r2SCAN meta-GGA run on Mg2TiZn6 in P6/mmm finished: EFG tensor eigenvalue Vzz for Mg = -0.60 ×10²¹ V/m², electric field gradient asymmetry η at the magnesium nucleus = 0.00, abs(CQ) for Mg = 2.87 MHz, highest zero-field quadrupole resonance frequency of the Mg nuclei = 0.861 MHz, EFG tensor eigenvalue Vzz for Ti = -2.55 ×10²¹ V/m², electric field gradient asymmetry η at the titanium nucleus = 0.00
r2SCAN meta-GGA run on Sc5PdPt2 in Pbam finished: avg. Bader vol. (Sc) = 11.8 Å3, avg. Bader vol. (Pd) = 32.1 Å3, avg. Bader vol. (Pt) = 33.1 Å3
r2SCAN+rVV10 run on BeSiSb2 in I-42d finished: number of electrons in occupied 3p states per Si atom = 2.7, number of electrons in occupied 5s states per Sb atom = 1.4, antimony 5s band centre (filled states only, valence band top at zero) = -9.88 eV, number of electrons in occupied 5p states per Sb atom = 3.3, antimony 5p band centre (filled states only, valence band top at zero) = -3.29 eV
r2SCAN meta-GGA run on ordered Mg0.5Cd0.5S in Pmn2_1 finished: electron mass parallel to the b-axis = 0.23 m_e, electron effective mass along [001] = 0.24 m_e, effective electron mass in the a direction = 0.26 m_e
r2SCAN+rVV10 run on FrTl5Cl6 (francium thallium chloride) in C2/m finished: energy above the ground-state hull = 46 meV per atom, density = 5.97 g/cm³, formation enthalpy with spin-orbit coupling = -1.271 eV per atom
r2SCAN+rVV10 run on Cs2Sc2US6 (cesium scandium uranium sulfide) in C2/m finished: enthalpy of formation = -1.98 eV per atom
r2SCAN + SOC run on K3Cu3Ta2Se8 (potassium copper tantalum selenide) in C2/c finished: valence-band spin-splitting energy = 0.00 meV, spin-splitting parameter α of the valence band = 0.00 eV Å, conduction-electron spin splitting = 0.00 meV, spin-splitting coefficient α for conduction electrons = 0.00 eV Å
r2SCAN+U run on Rb3Li2UBr9 (rubidium lithium uranium bromide) in P-3m1 finished: number of electrons in occupied 4p states per Rb atom = 6.0, rubidium 4p band centre (filled states only, valence band top at zero) = -9.90 eV, number of electrons in occupied 6d states per U atom = 2.3, number of electrons in occupied 5f states per U atom = 2.8, uranium 5f band centre (filled states only, valence band top at zero) = -0.80 eV, number of electrons in occupied 4p states per Br atom = 5.5